According to TASK, oxygen vacancy with incorporated hydrogen near the interface between amorphous ZrO₂ and the amorphous Al₂O₃ beneath it (5.4 Å into the amorphous ZrO2 from interface 1) (remark: one site in one model; a metastable level in HSE06; the passivant doesn't stay bonded at the defect; includes a wider rearrangement of the stack; the same calculation in HSE06 missed its lab check) has a thermodynamic transition level ε(+3/+2) relative to the valence band maximum of amorphous ZrO₂ of 3.65 eV.
At the HISS level, vacant O site near the boundary between non-crystalline ZrO₂ and non-crystalline SiO₂ (4.0 Å into the amorphous ZrO2 from interface 2, at a site bonded to 3 Zr) (remark: one site in one model; the glass itself may hold the carrier; the same calculation in HSE06 missed its lab check) shows a thermodynamic transition level ε(0/-1) relative to the valence band maximum of amorphous ZrO₂ of 5.44 eV.